Computed values

Task: estimate the PBEsol result for the (100) surface of Mg5ZnO6 (C2/m) (12.7 Å film).
Answer: electron affinity 1.88 eV

Q: What does PBEsol give for the (100) face of monoclinic ordered Si0.5Ge0.5O2 (P2_1) (film 4.4 angstroms in thickness)?
A: The electron affinity is 4.13 eV.

Q: What does r2SCAN+D3(BJ)-ATM give for the (001) face of anhydrite (CaSO4) (film 10.5 angstroms in thickness)?
A: The electron affinity is 1.10 eV.

Q: What does revPBE give for a (110)-cut slab of BN (thickness ≈ 8 Å)?
A: The electron affinity is 3.97 eV.